First-principles data

Calculations on orthorhombic ScGe2 [Cmcm] (ε = +3.6% along [001], all other strain components zero) with PET-OMAD-S (machine-learned potential) (remark: without LO-TO splitting) yield a highest optical phonon frequency at Γ of 250 cm⁻¹.
With HSE06, we obtain for monoclinic Y4BNS2 [P2/m] (remark: doubtful: it includes the strain energy of another functional's geometry) a ΔEf of -1.7 eV/atom.
With PBEsol, we obtain for tetragonal Be2Hg2ZnS5 [I-4m2] (uniaxially strained by -1.2% along [110]) a volume of 19 A^3/atom.
Calculations on orthorhombic CdSnPAs [I212121] (under biaxial strain of +2% in the (100) plane) with PBEsol yield a min. optical phonon freq. at Γ (imag. as negative) of 50.24 cm⁻¹.
Calculations on χ-WCo3 ((0001) in-plane biaxial strain of -3%, no out-of-plane cell relaxation) with HSE06 (remark: doubtful; without LO-TO splitting) yield a highest optical phonon frequency at Γ of 374 cm⁻¹.
With r²SCAN, we obtain for BaSe3 [P-421m] (on the lattice of BaTe3) a min. optical phonon freq. at Γ (imag. as negative) of 16.51 cm⁻¹.
With HSE06, we obtain for tetragonal Ag2InGaS4 [I-4] a calculated E_gap of 1.9 eV.
With PET-MAD-S 1.6 (machine-learned potential), we obtain for orthorhombic B4P2AsSb [Pmm2] (remark: doubtful) a mean κ_lat (T = 300 K) of 165.5 W/mK and a mean phonon thermal conductivity κph at 300 K, excluding phonon-isotope scattering of 191.6 W/mK.
With r²SCAN, we obtain for hexagonal Hf2SiN [P63/mmc] (remark: without LO-TO splitting) a highest optical phonon frequency at Γ of 522 cm⁻¹.
With PBEsol, we obtain for tetragonal ZnAg2TiS4 [I-4] an incompressibility of 72 GPa.
With PBEsol, we obtain for TaZrC2 [P-6] a ΔEf of 0.0 eV/atom.
With PBEsol, we obtain for monoclinic MgHgS2 [Cm] (remark: without LO-TO splitting) a highest optical phonon frequency at Γ of 346 cm⁻¹.